Relaxed structures from a DFT study of interstitial F at the C core of the basal 30° Shockley partial in SiC (P63mc)

They can include metastable forms and reference structures, such as a clean host or a free molecule. Learned potentials proposed many of the starting structures, and made any amorphous part.

The defect in the dipole's cell (C448FSi448, net moment 1 μB), relaxed in r2SCAN:
897
Lattice="19.1785 -20.1684 -0.681 18.2296 20.1684 0.7312 0 0 12.3107" pbc="T T T"
C 15.357 -0.334 0.041
C 19.056 -2.835 0.148
Si 20.82 -2.2 0.125
C 17.267 -17.957 0.196
Si 20.829 -17.331 0.202
C 20.899 -5.354 0.238
Si 19.108 -4.73 0.223
C 24.434 -2.8 0.181
Si 15.486 -2.222 0.174
Si 26.209 -2.137 0.195
C 15.551 -15.434 0.288
C 20.884 -15.44 0.254
Si 19.111 -14.808 0.263
C 19.14 -12.913 0.293
C 24.5 -12.925 0.317
Si 15.584 -12.289 0.327
Si 20.924 -12.289 0.294
C 15.593 -10.405 0.326
C 20.932 -10.398 0.303
Si 17.37 -9.773 0.302
Si 22.714 -9.763 0.324
C 17.363 -7.88 0.282
C 22.707 -7.861 0.317
Si 15.584 -7.263 0.297
Si 20.92 -7.245 0.282
C 15.563 -5.376 0.266
Si 13.782 -4.759 0.306
Si 24.475 -4.696 0.276
C 13.738 -2.861 0.259
C 13.805 -12.904 0.366
C 10.257 -10.391 0.431
C 26.288 -10.403 0.386
Si 12.037 -9.777 0.378
C 12.034 -7.896 0.358
Si 10.251 -7.293 0.427
Si 26.285 -7.211 0.392
C 10.246 -5.425 0.44
C 26.281 -5.3 0.358
Si 10.248 -2.365 0.415
Si 28.071 -9.768 0.452
C 28.067 -7.856 0.478
Si 8.473 -4.794 0.514
Si 29.895 -4.699 0.545
C 31.673 -5.35 0.599
C 8.476 -2.918 0.567
C 29.939 -2.801 0.605
C 3.213 -2.845 0.679
Si 4.989 -2.221 0.67
Si 31.752 -2.192 0.693
Si 8.62 0.243 0.675
C 5.05 -0.326 0.777
C 31.879 -0.297 0.84
Si 3.309 0.314 0.794
Si 35.417 0.321 0.844
Si 30.141 0.344 0.912
C 3.418 2.205 0.883
C 8.836 2.115 1.005
C 30.201 2.243 1.027
Si 7.04 2.79 0.95
Si 33.737 2.845 0.965
C 7.086 4.687 1.003
Si 5.3 5.34 0.97
Si 7.111 7.861 1.044
Si 28.48 2.972 1.143
Si 10.696 5.296 1.125
Si 32.016 5.374 1.071
C 10.69 7.212 1.126
C 28.49 4.828 1.164
Si 26.71 5.421 1.241
C 26.708 7.298 1.234
Si 12.472 7.854 1.206
Si 28.487 7.904 1.175
C 12.464 9.754 1.217
Si 24.926 10.398 1.233
C 24.928 12.279 1.232
Si 12.472 12.923 1.25
C 24.999 2.253 1.314
Si 12.518 2.78 1.342
C 12.496 4.68 1.252
C 23.183 4.753 1.32
Si 16.078 5.349 1.32
Si 21.406 5.373 1.339
C 16.053 7.245 1.28
C 21.384 7.265 1.309
Si 17.829 7.876 1.302
Si 23.154 7.897 1.286
C 17.818 9.765 1.294
C 23.149 9.776 1.27
Si 14.248 10.39 1.262
Si 19.597 10.399 1.295
C 14.253 12.291 1.284
C 19.603 12.292 1.306
Si 17.827 12.915 1.313
Si 23.157 12.908 1.279
C 17.851 14.805 1.346
C 23.172 14.79 1.313
Si 16.08 15.438 1.344
Si 21.407 15.431 1.347
Si 25.075 0.353 1.434
C 14.338 2.187 1.408
C 19.707 2.215 1.419
Si 17.919 2.836 1.415
Si 23.225 2.865 1.368
C 17.866 4.725 1.351
C 16.13 17.334 1.406
Si 17.919 17.964 1.425
C 18.05 -0.323 1.549
C 23.345 -0.298 1.52
Si 19.804 0.32 1.519
C 17.997 19.859 1.505
Si 14.443 0.294 1.573
C 19.926 -17.958 1.727
Si 18.163 -17.328 1.744
C 16.394 -2.847 1.714
C 21.733 -2.823 1.687
Si 18.15 -2.212 1.671
Si 23.503 -2.182 1.684
C 12.659 -0.36 1.651
C 18.213 -15.439 1.797
Si 16.445 -14.805 1.827
Si 21.789 -14.814 1.802
C 21.818 -12.915 1.831
Si 18.251 -12.29 1.836
C 18.26 -10.402 1.84
Si 20.039 -9.768 1.839
C 14.697 -7.884 1.845
C 20.032 -7.872 1.823
Si 18.249 -7.254 1.814
C 18.227 -5.366 1.774
C 23.583 -5.335 1.817
Si 16.443 -4.741 1.785
Si 21.784 -4.719 1.771
C 27.207 -2.721 1.815
Si 12.83 -2.243 1.799
C 16.47 -12.913 1.857
Si 12.924 -12.276 1.916
Si 23.605 -12.293 1.854
C 12.928 -10.399 1.909
C 23.61 -10.396 1.87
Si 14.704 -9.774 1.867
Si 25.394 -9.76 1.915
C 25.388 -7.848 1.92
Si 12.917 -7.272 1.884
Si 23.598 -7.231 1.86
C 12.9 -5.388 1.866
Si 27.191 -4.654 1.903
Si 9.364 -9.777 1.981
C 9.361 -7.903 1.972
Si 7.588 -7.28 2.033
Si 28.966 -7.224 2.035
Si 11.119 -4.778 1.964
C 11.081 -2.867 1.993
C 7.594 -5.406 2.062
C 28.975 -5.318 2.052
Si 5.835 -4.752 2.12
Si 7.652 -2.263 2.148
Si 29.051 -2.159 2.145
Si 32.581 -4.722 2.163
C 5.867 -2.859 2.183
C 32.631 -2.825 2.231
Si 2.343 -2.208 2.229
C 7.786 -0.37 2.248
Si 34.429 -2.201 2.272
C 2.409 -0.313 2.311
Si 0.659 0.319 2.327
Si 6.002 0.287 2.307
Si 27.635 0.55 2.347
C 34.518 -0.306 2.371
Si 32.76 0.33 2.406
Si 4.337 2.822 2.44
C 29.273 -0.293 2.456
C 6.116 2.176 2.458
C 32.843 2.22 2.499
C 4.391 4.715 2.494
Si 9.776 2.727 2.627
Si 31.091 2.861 2.568
C 9.79 4.645 2.63
C 31.124 4.75 2.616
Si 7.999 5.309 2.565
C 8.008 7.222 2.588
C 27.62 2.369 2.705
Si 29.369 5.419 2.696
C 29.376 7.296 2.706
Si 9.792 7.85 2.655
C 9.787 9.755 2.681
Si 11.569 10.393 2.746
Si 25.852 2.918 2.824
C 25.827 4.791 2.798
Si 13.396 5.328 2.792
Si 24.054 5.397 2.844
C 13.376 7.23 2.758
C 18.722 7.255 2.847
C 24.043 7.282 2.822
Si 15.155 7.866 2.807
Si 20.494 7.885 2.845
Si 25.817 7.903 2.78
C 15.144 9.759 2.807
C 20.486 9.77 2.832
C 25.814 9.776 2.764
Si 16.925 10.394 2.83
Si 22.262 10.402 2.814
C 11.569 12.301 2.774
C 16.931 12.291 2.846
C 22.267 12.29 2.82
Si 15.152 12.915 2.834
Si 20.495 12.915 2.846
C 11.606 2.132 2.885
C 22.359 2.23 2.925
Si 15.242 2.823 2.934
Si 20.58 2.848 2.944
C 15.193 4.713 2.858
C 20.529 4.736 2.888
Si 18.747 5.361 2.883
C 15.177 14.808 2.866
C 20.515 14.801 2.88
Si 18.747 15.436 2.895
C 26.055 -0.247 2.988
Si 22.448 0.335 3.037
C 17.041 2.206 2.963
C 18.791 17.329 2.955
C 15.41 -0.336 3.097
C 20.702 -0.312 3.077
Si 17.154 0.31 3.067
C 19.054 -2.835 3.225
Si 15.498 -2.225 3.242
Si 20.818 -2.2 3.203
C 17.267 -17.956 3.274
Si 20.832 -17.332 3.278
C 20.885 -15.442 3.331
Si 19.111 -14.809 3.341
C 15.568 -5.379 3.34
C 20.898 -5.354 3.317
Si 19.107 -4.73 3.301
C 13.752 -2.872 3.321
C 24.449 -2.787 3.257
Si 26.237 -2.118 3.279
Si 11.788 0.247 3.259
C 15.551 -15.434 3.365
C 13.806 -12.904 3.444
C 19.14 -12.913 3.37
C 24.499 -12.924 3.395
Si 15.585 -12.289 3.403
Si 20.925 -12.29 3.371
C 15.593 -10.405 3.401
C 20.932 -10.398 3.381
Si 17.37 -9.773 3.379
Si 22.714 -9.764 3.402
C 12.034 -7.895 3.435
C 17.364 -7.881 3.359
C 22.706 -7.863 3.395
Si 15.585 -7.264 3.374
Si 20.92 -7.245 3.36
C 26.283 -5.299 3.434
Si 13.788 -4.763 3.381
Si 24.48 -4.69 3.353
C 10.256 -10.39 3.511
C 26.288 -10.404 3.464
Si 12.037 -9.776 3.454
Si 28.071 -9.768 3.529
Si 10.252 -7.292 3.496
Si 26.286 -7.211 3.469
C 10.248 -5.424 3.509
C 28.067 -7.855 3.555
Si 8.476 -4.794 3.601
Si 29.893 -4.7 3.627
Si 10.231 -2.327 3.619
C 31.672 -5.351 3.677
C 8.474 -2.922 3.669
C 29.935 -2.803 3.695
Si 4.994 -2.221 3.74
C 3.216 -2.844 3.751
Si 31.747 -2.187 3.777
C 5.07 -0.327 3.82
C 31.858 -0.293 3.936
Si 3.32 0.312 3.852
Si 8.587 0.257 3.869
Si 35.419 0.321 3.922
Si 30.101 0.352 4.007
C 3.422 2.203 3.958
Si 7.033 2.801 4.034
Si 33.737 2.846 4.042
Si 5.298 5.343 4.048
C 8.812 2.136 4.095
C 30.204 2.24 4.111
C 7.081 4.694 4.082
Si 32.017 5.375 4.149
Si 7.111 7.86 4.121
C 10.22 -0.514 4.15
Si 28.474 2.928 4.23
C 28.486 4.803 4.246
Si 10.701 5.297 4.198
C 10.691 7.212 4.202
C 12.505 4.689 4.323
Si 26.712 5.415 4.319
C 26.709 7.295 4.312
Si 12.473 7.854 4.281
Si 28.487 7.906 4.254
C 12.465 9.754 4.293
C 23.149 9.776 4.347
Si 14.249 10.39 4.34
Si 24.926 10.399 4.311
C 24.928 12.281 4.311
Si 12.472 12.923 4.328
C 24.999 2.262 4.388
Si 12.543 2.796 4.411
Si 23.225 2.866 4.443
C 17.867 4.726 4.428
C 23.182 4.754 4.397
Si 16.079 5.351 4.396
Si 21.405 5.373 4.416
C 16.053 7.247 4.357
C 21.384 7.265 4.386
Si 17.829 7.876 4.38
Si 23.154 7.897 4.363
C 17.818 9.765 4.371
Si 19.597 10.399 4.373
C 14.253 12.291 4.362
C 19.603 12.292 4.384
Si 17.827 12.915 4.391
Si 23.158 12.909 4.355
C 17.851 14.804 4.424
C 23.173 14.791 4.388
Si 16.08 15.438 4.421
Si 21.408 15.431 4.423
Si 25.113 0.37 4.495
C 14.365 2.192 4.479
C 19.71 2.216 4.497
Si 17.923 2.837 4.492
C 16.13 17.333 4.483
Si 17.919 17.964 4.504
C 18.059 -0.321 4.628
C 23.364 -0.289 4.58
Si 14.552 0.297 4.627
Si 19.808 0.32 4.598
C 17.997 19.859 4.584
Si 18.152 -2.21 4.749
C 12.862 -0.371 4.695
C 19.93 -17.96 4.805
Si 18.164 -17.33 4.822
Si 21.786 -4.717 4.847
C 16.394 -2.847 4.793
C 21.736 -2.82 4.762
Si 23.507 -2.174 4.756
C 18.214 -15.44 4.875
Si 16.445 -14.806 4.905
Si 21.788 -14.811 4.88
C 16.47 -12.912 4.934
C 21.817 -12.914 4.909
Si 18.251 -12.29 4.914
Si 23.606 -12.294 4.932
C 18.26 -10.402 4.918
C 23.61 -10.396 4.948
Si 14.708 -9.778 4.945
Si 20.039 -9.769 4.916
C 14.707 -7.895 4.923
C 20.031 -7.872 4.901
Si 18.248 -7.254 4.892
Si 23.599 -7.23 4.936
C 12.931 -5.421 4.943
C 18.227 -5.365 4.852
C 23.584 -5.335 4.891
Si 16.442 -4.74 4.862
C 27.198 -2.731 4.896
Si 12.881 -2.264 4.867
Si 12.924 -12.274 4.993
C 12.929 -10.397 4.987
Si 25.394 -9.76 4.993
C 25.389 -7.847 4.998
Si 12.932 -7.287 4.961
Si 11.157 -4.837 5.031
Si 27.189 -4.658 4.982
C 11.174 -3.008 5.042
Si 9.366 -9.77 5.06
C 9.365 -7.89 5.051
Si 7.588 -7.277 5.113
Si 28.965 -7.225 5.113
C 7.591 -5.404 5.143
C 28.973 -5.322 5.131
Si 5.829 -4.755 5.198
Si 32.582 -4.724 5.24
Si 7.604 -2.248 5.224
Si 29.022 -2.148 5.224
C 5.844 -2.869 5.262
C 32.635 -2.828 5.307
Si 2.351 -2.209 5.307
Si 34.431 -2.201 5.348
C 7.616 -0.357 5.329
C 2.43 -0.313 5.385
C 34.524 -0.306 5.446
Si 0.669 0.318 5.404
Si 5.929 0.302 5.392
C 29.161 -0.262 5.517
Si 32.772 0.331 5.475
C 6.098 2.188 5.536
Si 4.331 2.831 5.519
C 32.847 2.221 5.576
Si 31.095 2.864 5.642
C 4.387 4.721 5.572
Si 8.003 5.309 5.641
Si 9.802 2.737 5.69
C 9.8 4.652 5.705
C 31.126 4.752 5.693
C 8.009 7.222 5.666
Si 9.793 7.849 5.732
C 27.591 2.373 5.779
Si 29.371 5.421 5.765
C 13.376 7.233 5.835
C 29.377 7.297 5.781
C 9.787 9.755 5.758
C 25.816 9.779 5.841
Si 11.57 10.393 5.824
C 10.26 -0.504 5.861
C 11.651 2.157 5.943
Si 25.837 2.929 5.899
C 15.195 4.718 5.937
C 25.822 4.798 5.878
Si 13.399 5.332 5.87
Si 24.051 5.401 5.921
C 18.722 7.255 5.925
C 24.042 7.284 5.9
Si 15.155 7.867 5.885
Si 20.494 7.885 5.923
Si 25.818 7.904 5.856
C 15.144 9.76 5.884
C 20.486 9.771 5.91
Si 16.926 10.394 5.908
Si 22.262 10.403 5.892
C 11.569 12.3 5.851
C 16.931 12.291 5.924
C 22.268 12.292 5.897
Si 15.153 12.915 5.911
Si 20.495 12.915 5.924
C 15.178 14.807 5.944
C 25.948 -0.284 6.044
C 17.049 2.208 6.042
C 22.362 2.23 6.003
Si 15.251 2.829 6.01
Si 20.582 2.847 6.023
C 20.529 4.736 5.967
Si 18.747 5.361 5.961
C 20.517 14.802 5.958
Si 18.749 15.436 5.973
C 18.795 17.331 6.032
Si 11.903 0.265 6.145
Si 22.46 0.336 6.108
Si 27.589 0.554 6.141
C 15.444 -0.332 6.188
C 20.711 -0.311 6.156
Si 17.176 0.313 6.155
C 19.056 -2.834 6.303
C 24.432 -2.8 6.336
Si 15.508 -2.221 6.327
Si 20.821 -2.199 6.28
C 17.267 -17.957 6.352
Si 20.832 -17.332 6.358
C 15.551 -15.434 6.443
C 20.885 -15.442 6.409
Si 19.112 -14.809 6.419
C 19.14 -12.913 6.448
Si 20.925 -12.29 6.449
C 17.364 -7.88 6.438
Si 20.92 -7.244 6.437
C 15.568 -5.377 6.421
C 20.899 -5.354 6.393
Si 19.109 -4.729 6.378
Si 24.474 -4.696 6.431
C 13.758 -2.867 6.413
Si 26.209 -2.137 6.35
C 13.805 -12.904 6.522
C 24.501 -12.926 6.472
Si 15.585 -12.288 6.482
C 15.593 -10.404 6.481
C 20.933 -10.398 6.459
C 26.288 -10.404 6.541
Si 12.037 -9.774 6.534
Si 17.37 -9.773 6.458
Si 22.714 -9.763 6.48
C 12.034 -7.891 6.514
C 22.707 -7.861 6.472
Si 15.585 -7.262 6.452
Si 26.285 -7.211 6.548
C 26.281 -5.299 6.513
Si 13.789 -4.757 6.461
Si 10.26 -2.298 6.513
C 10.258 -10.391 6.588
Si 28.071 -9.768 6.607
C 28.067 -7.856 6.633
Si 10.255 -7.28 6.583
C 10.254 -5.405 6.594
Si 8.483 -4.777 6.668
Si 29.895 -4.699 6.7
C 8.495 -2.896 6.717
C 31.672 -5.351 6.754
C 3.218 -2.845 6.834
C 29.939 -2.801 6.76
Si 4.997 -2.221 6.824
Si 31.752 -2.192 6.848
Si 8.687 0.245 6.776
C 5.068 -0.327 6.924
Si 3.321 0.312 6.946
C 31.878 -0.297 6.995
Si 35.417 0.321 6.999
C 3.422 2.203 7.038
Si 30.141 0.344 7.067
Si 7.051 2.787 7.101
Si 33.737 2.845 7.12
Si 5.303 5.338 7.125
C 8.848 2.12 7.15
C 30.201 2.242 7.182
C 7.09 4.685 7.157
Si 32.016 5.375 7.227
Si 7.112 7.86 7.199
Si 28.479 2.972 7.298
C 28.49 4.828 7.32
Si 10.701 5.298 7.278
C 10.691 7.213 7.281
Si 28.488 7.905 7.331
C 12.507 4.696 7.403
Si 26.71 5.421 7.396
C 16.053 7.247 7.436
C 26.708 7.298 7.389
Si 12.473 7.854 7.36
Si 23.154 7.897 7.441
C 12.465 9.754 7.371
C 17.818 9.766 7.449
C 23.149 9.776 7.425
Si 14.249 10.39 7.418
Si 24.926 10.4 7.389
C 14.253 12.291 7.44
C 24.928 12.281 7.388
Si 12.472 12.923 7.405
Si 23.158 12.909 7.434
C 24.999 2.253 7.47
Si 12.55 2.808 7.481
Si 23.225 2.865 7.524
C 17.867 4.727 7.508
C 23.183 4.753 7.476
Si 16.079 5.351 7.476
Si 21.405 5.373 7.495
C 21.384 7.265 7.464
Si 17.829 7.877 7.458
Si 19.597 10.399 7.451
C 19.603 12.292 7.461
Si 17.827 12.915 7.468
C 17.851 14.805 7.501
C 23.173 14.792 7.469
Si 16.08 15.438 7.499
Si 21.409 15.431 7.503
Si 25.074 0.353 7.59
C 14.369 2.198 7.553
C 19.711 2.216 7.577
Si 17.923 2.838 7.572
C 16.13 17.334 7.561
Si 17.919 17.964 7.581
C 12.819 -0.342 7.729
C 18.066 -0.32 7.716
C 23.344 -0.297 7.677
Si 14.54 0.305 7.689
Si 19.813 0.321 7.681
C 17.997 19.859 7.66
C 21.732 -2.822 7.844
Si 18.156 -2.209 7.83
Si 23.503 -2.181 7.84
C 19.927 -17.959 7.882
Si 18.164 -17.329 7.899
C 18.229 -5.365 7.93
Si 16.446 -4.74 7.941
Si 21.784 -4.718 7.926
C 16.4 -2.846 7.875
Si 12.862 -2.224 7.945
C 18.213 -15.439 7.952
Si 16.445 -14.805 7.982
Si 21.791 -14.815 7.957
C 16.471 -12.913 8.012
C 21.818 -12.916 7.986
Si 18.251 -12.29 7.992
Si 23.606 -12.294 8.008
C 18.261 -10.402 7.995
C 23.61 -10.396 8.025
Si 14.703 -9.771 8.023
Si 20.039 -9.768 7.994
C 14.696 -7.881 8.001
C 20.032 -7.872 7.978
Si 12.915 -7.264 8.039
Si 18.25 -7.253 7.969
Si 23.598 -7.23 8.016
C 12.899 -5.377 8.021
C 23.583 -5.335 7.972
C 27.207 -2.721 7.97
Si 12.924 -12.275 8.071
C 12.928 -10.397 8.064
Si 9.364 -9.773 8.135
Si 25.394 -9.76 8.07
C 9.362 -7.897 8.124
C 25.388 -7.848 8.076
Si 11.123 -4.741 8.115
Si 27.191 -4.654 8.059
C 11.086 -2.798 8.142
Si 7.589 -7.275 8.186
Si 28.966 -7.224 8.19
C 7.598 -5.399 8.214
C 28.975 -5.318 8.207
Si 5.838 -4.748 8.274
Si 32.58 -4.722 8.318
C 5.875 -2.856 8.338
Si 7.664 -2.249 8.299
Si 29.051 -2.159 8.3
C 32.631 -2.825 8.386
Si 2.345 -2.208 8.383
Si 34.429 -2.201 8.427
C 7.806 -0.362 8.393
F 10.435 -0.022 8.41
C 2.414 -0.313 8.461
C 34.518 -0.306 8.526
Si 0.662 0.319 8.48
Si 6.017 0.284 8.457
Si 27.635 0.55 8.502
C 29.273 -0.293 8.612
Si 32.76 0.329 8.561
C 6.122 2.176 8.61
Si 4.341 2.82 8.594
C 4.393 4.714 8.649
C 32.843 2.219 8.654
Si 31.091 2.861 8.723
Si 8.002 5.309 8.719
C 8.008 7.222 8.743
Si 9.788 2.729 8.768
C 9.795 4.647 8.785
C 31.124 4.75 8.772
Si 9.793 7.85 8.81
C 9.787 9.755 8.836
C 27.62 2.369 8.861
Si 29.37 5.419 8.851
C 13.376 7.234 8.915
C 29.377 7.296 8.861
Si 25.818 7.904 8.935
C 25.816 9.778 8.919
Si 11.569 10.393 8.902
C 11.569 12.3 8.929
C 11.652 2.186 9.033
Si 25.852 2.918 8.979
C 15.192 4.716 9.018
C 20.528 4.736 9.045
C 25.827 4.792 8.953
Si 13.397 5.334 8.953
Si 18.746 5.361 9.041
Si 24.055 5.397 8.999
C 18.721 7.255 9.004
C 24.043 7.282 8.977
Si 15.155 7.867 8.964
Si 20.494 7.885 9.001
C 15.144 9.76 8.963
C 20.486 9.77 8.988
Si 16.926 10.395 8.986
Si 22.262 10.403 8.969
C 16.931 12.291 9.002
C 22.267 12.291 8.974
Si 15.152 12.915 8.989
Si 20.494 12.915 9.001
C 15.177 14.808 9.022
C 20.515 14.801 9.035
C 26.054 -0.247 9.143
C 17.043 2.207 9.121
C 22.358 2.23 9.082
Si 15.245 2.827 9.091
Si 20.579 2.848 9.102
Si 18.748 15.436 9.05
C 18.792 17.33 9.109
C 20.702 -0.311 9.241
Si 11.889 0.327 9.172
Si 17.158 0.312 9.234
Si 22.448 0.335 9.197
C 15.412 -0.333 9.264
C 17.267 -17.956 9.429
Si 20.832 -17.332 9.433
C 19.054 -2.834 9.385
C 24.449 -2.787 9.413
Si 15.5 -2.223 9.402
Si 20.818 -2.199 9.362
Si 26.237 -2.118 9.434
C 15.551 -15.434 9.52
C 20.885 -15.441 9.486
Si 19.111 -14.809 9.496
C 19.14 -12.913 9.526
Si 20.925 -12.289 9.526
C 20.932 -10.398 9.536
Si 17.37 -9.773 9.534
C 17.364 -7.88 9.514
Si 15.585 -7.263 9.529
Si 20.92 -7.245 9.516
C 15.568 -5.378 9.497
C 20.898 -5.354 9.473
Si 13.789 -4.761 9.536
Si 19.107 -4.729 9.458
Si 24.48 -4.69 9.508
C 13.752 -2.869 9.479
C 13.806 -12.904 9.599
C 24.499 -12.923 9.55
Si 15.585 -12.289 9.558
C 15.593 -10.404 9.555
C 26.288 -10.403 9.619
Si 12.037 -9.775 9.609
Si 22.714 -9.764 9.557
C 12.034 -7.893 9.59
C 22.706 -7.863 9.55
Si 10.254 -7.285 9.646
Si 26.286 -7.211 9.624
C 26.283 -5.299 9.589
C 10.257 -10.389 9.664
Si 28.071 -9.768 9.685
C 28.067 -7.855 9.71
C 10.25 -5.412 9.659
C 31.672 -5.351 9.833
Si 8.475 -4.792 9.755
Si 29.893 -4.7 9.783
C 8.467 -2.917 9.827
Si 10.231 -2.327 9.829
C 3.217 -2.844 9.906
C 29.935 -2.803 9.85
Si 4.996 -2.22 9.893
Si 31.747 -2.187 9.933
C 5.069 -0.325 9.971
Si 3.319 0.312 10.004
C 31.858 -0.293 10.091
Si 8.554 0.273 10.059
Si 35.419 0.321 10.076
C 3.423 2.203 10.112
Si 30.101 0.352 10.162
C 8.823 2.14 10.246
Si 7.033 2.803 10.185
Si 33.737 2.846 10.197
C 7.082 4.695 10.236
Si 5.298 5.343 10.203
C 30.204 2.24 10.266
Si 32.017 5.375 10.304
Si 7.111 7.86 10.276
Si 28.474 2.928 10.385
C 28.486 4.803 10.401
Si 10.698 5.299 10.356
C 10.69 7.213 10.358
Si 12.473 7.854 10.439
Si 28.487 7.907 10.408
C 12.465 9.754 10.45
C 24.999 2.262 10.544
C 12.504 4.698 10.487
Si 26.712 5.415 10.474
C 16.052 7.246 10.515
C 21.384 7.265 10.542
C 26.709 7.295 10.467
Si 17.828 7.876 10.536
Si 23.154 7.897 10.518
C 17.818 9.765 10.527
C 23.15 9.777 10.502
Si 14.249 10.39 10.495
Si 19.596 10.399 10.529
Si 24.926 10.4 10.465
C 14.253 12.291 10.518
C 19.603 12.292 10.539
C 24.929 12.282 10.463
Si 12.472 12.923 10.483
Si 17.827 12.915 10.546
Si 23.158 12.909 10.509
C 23.173 14.792 10.541
C 14.351 2.189 10.634
Si 12.542 2.81 10.576
Si 23.225 2.866 10.599
C 17.865 4.725 10.587
C 23.183 4.754 10.553
Si 16.077 5.349 10.556
Si 21.405 5.374 10.572
C 17.851 14.804 10.579
Si 16.08 15.438 10.577
Si 21.408 15.432 10.578
C 16.131 17.333 10.638
C 10.006 -0.641 10.688
C 23.365 -0.289 10.737
Si 25.114 0.37 10.651
C 19.705 2.215 10.656
Si 17.917 2.836 10.652
Si 17.92 17.964 10.658
C 17.998 19.859 10.738
C 12.728 -0.373 10.792
C 18.044 -0.321 10.798
Si 14.484 0.292 10.764
Si 19.799 0.32 10.762
C 21.737 -2.82 10.918
Si 18.147 -2.21 10.91
Si 23.508 -2.174 10.912
C 19.929 -17.959 10.96
Si 18.164 -17.329 10.977
C 18.214 -15.439 11.03
Si 21.786 -14.81 11.035
Si 18.248 -7.254 11.047
C 18.225 -5.365 11.008
C 23.584 -5.335 11.047
Si 16.44 -4.739 11.02
Si 21.786 -4.717 11.003
C 16.388 -2.844 10.955
Si 12.855 -2.274 11.015
Si 16.445 -14.805 11.06
C 16.47 -12.912 11.089
C 21.816 -12.913 11.064
Si 12.924 -12.275 11.148
Si 18.251 -12.29 11.069
Si 23.605 -12.293 11.087
C 12.929 -10.397 11.141
C 18.26 -10.402 11.073
C 23.61 -10.396 11.104
Si 14.708 -9.779 11.1
Si 20.039 -9.768 11.072
Si 25.394 -9.76 11.148
C 14.708 -7.896 11.078
C 20.031 -7.872 11.056
Si 12.933 -7.291 11.116
Si 23.599 -7.23 11.092
C 12.931 -5.425 11.097
Si 27.189 -4.658 11.137
C 27.198 -2.731 11.051
Si 9.366 -9.771 11.212
C 9.365 -7.891 11.202
C 25.389 -7.847 11.153
Si 11.155 -4.854 11.193
C 11.168 -3.034 11.23
Si 7.587 -7.28 11.265
Si 28.965 -7.225 11.268
C 7.588 -5.408 11.294
C 28.973 -5.322 11.286
Si 5.826 -4.756 11.353
Si 32.582 -4.723 11.395
C 5.837 -2.87 11.419
Si 7.593 -2.248 11.387
Si 29.022 -2.148 11.379
C 32.636 -2.828 11.462
Si 2.35 -2.208 11.461
Si 34.432 -2.201 11.503
C 2.428 -0.313 11.539
C 7.572 -0.349 11.52
C 34.525 -0.306 11.601
Si 0.668 0.318 11.558
Si 5.897 0.309 11.554
Si 32.772 0.331 11.63
C 29.162 -0.262 11.672
C 6.094 2.194 11.691
C 32.847 2.221 11.731
Si 4.326 2.836 11.673
C 4.385 4.724 11.727
Si 31.095 2.864 11.797
C 31.126 4.752 11.848
Si 8 5.311 11.798
C 8.007 7.222 11.821
C 27.591 2.373 11.934
Si 9.79 2.738 11.851
C 9.794 4.652 11.863
Si 29.371 5.421 11.92
C 29.377 7.297 11.935
Si 9.792 7.849 11.888
C 9.787 9.755 11.914
C 25.822 4.798 12.033
Si 13.393 5.33 12.034
C 13.375 7.232 11.995
Si 15.154 7.867 12.042
Si 25.818 7.904 12.011
C 15.144 9.759 12.04
C 25.816 9.779 11.996
Si 11.569 10.393 11.979
Si 22.262 10.403 12.047
C 11.569 12.3 12.007
C 11.624 2.146 12.097
Si 25.838 2.929 12.054
C 15.188 4.71 12.096
C 20.53 4.736 12.122
Si 18.748 5.361 12.117
Si 24.052 5.401 12.077
C 18.722 7.255 12.081
C 24.042 7.285 12.055
Si 20.494 7.885 12.079
C 20.486 9.771 12.065
Si 16.925 10.394 12.063
C 16.931 12.291 12.079
C 22.268 12.292 12.052
Si 15.152 12.915 12.067
Si 20.495 12.915 12.079
C 15.178 14.807 12.099
C 20.516 14.802 12.112
Si 18.749 15.436 12.128
C 10.18 -0.565 12.208
C 25.949 -0.285 12.199
C 17.032 2.204 12.201
C 22.361 2.23 12.159
Si 15.233 2.818 12.173
Si 20.58 2.847 12.179
C 18.794 17.331 12.187
C 20.71 -0.312 12.311
Si 11.825 0.254 12.324
Si 17.127 0.31 12.314
Si 22.459 0.335 12.263
Si 27.59 0.554 12.297
